When antipolar orthorhombic (Pbca) Hf0.5Zr0.5O2 with Al on 6.25% of the cation sites and F on 3.12% of the anion sites (stress-free, one quasi-random Hf15Zr15Al2O62F2 cell) is calculated with r2SCAN+rVV10, the average AIM (Bader) charge of Al is 2.60 e, the average AIM (Bader) charge of Hf is 2.73 e, the average AIM (Bader) charge of Zr is 2.69 e, the average AIM (Bader) charge of O is -1.37 e and the average AIM (Bader) charge of F is -0.87 e. When acac ligand detachment from Rh(acac)3* to give Rh(acac)2* + acac* on Rh(211) with O preadsorbed at 5.6 × 10¹⁴ atoms/cm² (1.78 nm² cell, acac: acetylacetonate) is calculated with harmonic transition-state theory on optB88-vdW//rev-vdW-DF2 (remark: the same calculation in rev-vdW-DF2 missed its lab check on clean surfaces' barriers; DFT didn't follow the whole path; may be too fast, as any rise to the separated fragments isn't counted), the log10(kf/s⁻¹) at 200 °C is 3.3, the log10(kf/s⁻¹) at 300 °C is 5.2 and the log10(kf/s⁻¹) at 400 °C is 6.6. When the vacancy-zirconium pair (VO–ZrHf) in HfO2 (Pca21) (charge +1, spin 1/2, on the O site with 3 Hf at a mean 2.10 Å, about C1 symmetry, nucleus: Hf with 7 O at 2.04 to 2.26 Å, 6.43 Å from the atom with the most spin) is calculated with DD-PBE0 on HSE06 geometries (remark: the electron may be partly the host's own), the spin-up minus spin-down electron count in the atom's Voronoi cell is 0.005 electrons. We ran r2SCAN+rVV10 with HSE06 band edges on the carbon interstitial (C_i) in B1 PbS (under the most favourable growth conditions for the dopant, Δμ_C = 0 eV relative to the elemental phase) (remark: a lower state may be missing; not checked against measurements) and found that its formation energy at the VBM for charge state +4 is 3.57 eV, its formation energy at the VBM for charge state +3 is 3.80 eV, its formation energy at the VBM for charge state +2 is 3.97 eV, its formation energy at the VBM for charge state +1 is 4.17 eV, its formation energy at the VBM for charge state 0 is 4.42 eV and its formation energy at the VBM for charge state -1 is 5.09 eV. We ran PBEsol on the Σ3 (111)[1-10] symmetric tilt grain boundary in fluorite CoSi2 (pulled along its normal at 0 K with the lateral lattice held, 30-site bicrystal 3.8 Å across at its narrowest with boundaries 15 Å apart) (remark: not checked against measurements; a lower structure of the boundary may exist; the cell has a further fault beside this boundary) and found that its relative change in ideal tensile strength versus bulk loaded along the same direction in the primitive cell is -14.1 %. When cyclo[CH2CH2CH2CH2CH2CH2] adsorbed on Si-terminated C49-TiSi2(021) (axes a < c < b) is calculated with RPBE//rev-vdW-DF2 (remark: the same calculation in rev-vdW-DF2 missed its lab check), the adsorption energy E_ads (negative = bound) is 0.24 eV and the formation energy ΔEf with respect to gaseous CH4 and H2 is 4.96 eV. We ran PBEsol on interstitial O at the coincidence interface of RhAl(110) with O-terminated α-quartz SiO2(0001) (interfacial solute density of one atom per 1.25 nm², 10:6 surface cells in coincidence at 0°, SiO2 side strained by 0.9% and -1.1%) (remark: the same calculation in r2SCAN missed its lab check; an idealized interface, with no sites tried inside the SiO2; the partner has distorted; the conductor would break within itself first; the fracture surfaces are metastable; the bare oxygen-rich face may have a lower form) and found that its Rice-Wang strengthening energy per solute atom (positive = strengthening, negative = embrittling), solute remaining on the RhAl surface is -1.77 eV. We ran r2SCAN with a full core hole on an O atom (neighbours Zn at 1.87 Å (which has 4 O), Zn at 1.90 Å (4 O), In at 2.09 Å (5 O)) in a-InGaZnO (In:Ga:Zn = 1:1:2) (non-defective cell, melt-quench realization 8, spectrum broadened by 1 eV, photon energies calibrated using the experimental ZnO peak) (remark: such values missed their lab check; a learned potential made the glass) and found that its O K-edge XANES peak energy (peak 5 of 5) is 546.4 eV. When gaseous SiCpH2⁻ (singlet, anion of: (cyclopentadienyl)dihydridosilicon) is calculated with ωB97X-D3(BJ), the zero-point energy EZP is 2.651 eV. When arsenic incorporated on the zinc sublattice (AsZn) in MgZnSe2 (P-4m2) (ordered alloy) is calculated with r2SCAN+rVV10 with HSE06 band edges, the E_ZPL (hole capture, initial charge 0) is 1.84 eV, the Franck–Condon shift for hole capture at charge 0 is 0.90 eV, the average vibrational quantum for hole capture by a center of charge 0 is 16 meV, the lower bound on the HR factor for hole capture at charge 0 is 55.6, the classical barrier for nonradiative hole capture in charge state 0 is 0.25 eV and the luminescence band width at room temperature for capture of a hole by the defect with charge 0 is 0.52 eV. We ran HSE06 on the vacancy-aluminum pair (VO–AlLa) in A-type La2O3 (charge -2, spin 1, on the O site with 4 La at a mean 2.39 Å, about C1 symmetry, nucleus: La with 7 O at 2.32 to 2.73 Å, 6.76 Å from the atom with the most spin) (remark: the ground state is unsure; probably depends on the cell's size) and found that its spin-up minus spin-down electron count in the atom's Voronoi cell is 0.008 electrons, its s-orbital spin population in the atom's PAW sphere is 0.001 electrons, its integrated d spin density inside the atomic PAW sphere is 0.004 electrons and its f-orbital spin population in the atom's PAW sphere is 0.003 electrons. We ran PBEsol on r2SCAN geometries on vacancy-mediated migration of gold in VN (P-6m2) (on the V sublattice, in a pair with one V vacancy) (remark: the same calculation in r2SCAN missed its lab check; a structure wasn't relaxed in its final electronic state) and found that its extrinsic diffusion activation energy (fixed vacancy concentration) is 2.48 eV. We ran PBEsol ΔSCF on r2SCAN+rVV10 geometries on a surface Ti atom (bonded to 4 O, and to S of the adsorbate; 1.5 Å below the adsorbate-free surface's top heavy atom) beside the adsorbed product of the step OH* + H2S → SH* + H2O on hydroxylated anatase TiO2 (001) facet with 4.7 singly coordinated OH groups per nm² (adsorbate coverage of 0.78 per nm²) (remark: its lab check passed, but had no case like this; the real surface's full reconstruction is left out; its calibration, in a metal, may not carry over; the product may have lower forms; less sure for a transition metal in a compound) and found that its Ti 2p3/2 BE (vs. E_vac of the adsorbate-free surface, one-point calibration to experiment) is 462.61 eV. We ran r²SCAN on the substitutionally S-doped Σ9 (221)[1-10] symmetric tilt boundary in fcc Cu (1 S atom per 0.39 nm² of GB, loaded normal to the GB at 0 K, lateral dimensions fixed, 80-site bicrystal, minimum width 5.1 Å, GB spacing 12 Å, strain relative to the clean bicrystal length, tension positive) and found that its σn at ε = 0% is -0.9 GPa, its σn at ε = 3% is 4.4 GPa, its σn at ε = 6% is 8.7 GPa, its σn at ε = 9% is 11.4 GPa, its σn at ε = 10.5% is 11.9 GPa and its σn at ε = 15% is 9.8 GPa. When an ordered monolayer of the thiol C11H24S (R-SH → RS* + ½ H2, R = undecyl) on bare NiAl(110) surface (coverage 4.33 molecules nm⁻², 1 per surface cell) is calculated with rev-vdW-DF2, the number of gauche dihedrals in the tail chains is 0 per cell, the average number of bonds anchoring the adsorbate to the surface is 2 per molecule, the adsorbate–surface S–Ni bond length is 2.27 Å and the adsorbate–surface S–Al bond length is 2.36 Å. When C on O's site with added H near the interface of amorphous HfO2 on amorphous In3GaZn2O8 (2.5 Å into the amorphous In3GaZn2O8 from interface 1) is calculated with HISS (remark: one site in one model; one charge is only metastable; the glass itself may hold the carrier; includes a wider rearrangement of the stack; the same calculation in HSE06 missed its lab check), the trap energy ET − EV for the +1/0 transition, with respect to the a-In3GaZn2O8 valence band is 3.57 eV. When an ordered monolayer of the sulfonic acid C8H18O3S (R-SO3H → RSO3* + H*, R = octyl, H* on a surface anion) on bare rutile SnO2(110) (coverage 3.11 molecules nm⁻², 2 per surface cell) is calculated with r2SCAN+rVV10 on rev-vdW-DF2 geometries (remark: not checked against measurements; sensitive to the slab's thickness), the ΔE_rxn per molecule (vs uncoated surface + gas, negative if favourable) is -3.56 eV. We ran rev-vdW-DF2 on the reaction ZrI4* + AlH2* → AlH2I* + ZrI3* on Al-terminated D023-ZrAl3(110) (remark: this method missed its lab check) and found that its barrier height from the separately adsorbed reactants is 0.86 eV. We ran r2SCAN+rVV10 on the reaction Ge-H* + Ti(NMe2)4 → Ge-Ti(NMe2)3* + HNMe2 (ligand exchange on a hydrogen-ended surface) on dimerized Ge(100)-(2×1), θ(H) = 1 ML, one H on every dimer atom (1.28 nm² slab cell) and found that its transition-state interatomic distance of the H–N bond made in the reaction is 1.41 Å, its transition-state interatomic distance of the Ti–Ge bond made in the reaction is 4.35 Å, its R(Ge-H) in the transition-state geometry, bond broken is 1.77 Å, its R(Ti-N) in the transition-state geometry, bond broken is 2.00 Å and its νi(TS), lower bound is 818 cm⁻¹. When the reaction Ir(CH2CHCH2)(CO)3* → Ir(CH2CHCH)(CO)3* + H* on Ir(111) precovered with 7.4 O per nm² (1.61 nm² cell) is calculated with harmonic transition-state theory on r2SCAN+rVV10//rev-vdW-DF2 (remark: the same calculation in rev-vdW-DF2 missed its lab check on clean surfaces' barriers; the barrier may be far too high, as the path may not begin at the reactant's lowest pose; may be too fast, as any rise to the separated fragments isn't counted), the log10 of the probability of reaction per impinging gas molecule at 300 °C, provided the layer does not block it is 0.0. When a 3-layer stack of α-In2Se3-type In2S3 (fourfold side up) in AcBbA BaCcB CbAaC stacking (sites lettered from the bottom, anions in capitals) is calculated with rev-vdW-DF2 with spin-orbit coupling (remark: not checked against measurements; rough, as the gap is nearly or fully closed), the layer 2 contribution to the CBM (layers counted from the bottom) is 0.00 % and the layer 3 contribution to the CBM (layers counted from the bottom) is 1 %. When the etch step NF3(g) → F (on 1 In) + NF2 (on 1 As) (NF3 breaking its N-F bond) on bare (110) surface of In0.5Ga0.5As (periodic slab with a lateral area of 1.46 nm²) is calculated with r2SCAN+rVV10 (remark: the alloy is an ordered stand-in; charges from the smooth valence density), the total Bader charge of the gas-derived atoms at the transition state is -0.16 e and the net Bader charge on the atoms originating from the gas, with the products adsorbed is -1.23 e. We ran dielectric-dependent range-separated hybrid r2SCAN on palladium adatom on a single layer of GaS in vacuum, with no substrate (remark: the same atoms are lower as another defect; an unsure charge correction; such values missed their lab check) and found that its (−/2−) thermodynamic transition level above the valence band edge is 3.98 eV, its (−/2−) thermodynamic transition level below the conduction band edge is 0.32 eV and its absolute (-1/-2) transition level (vacuum level = 0) is -3.36 eV. When oxygen incorporated on the fluorine sublattice (OF) in α-AlF3 is calculated with DD-RSH-CAM (remark: the carriers may be the host's own; a charge may not be stable; this method missed its lab check), the most positive thermodynamically stable charge state is 2 e.